(101) CuGa<sub>2</sub>Te<sub>4</sub> surface (I-42m, #121), 15.5 Å thick film by vdW-DF-cx -> density of states N(E) averaged over approximately E<sub>F</sub> ± 0.2 eV 0.572 states/eV per atom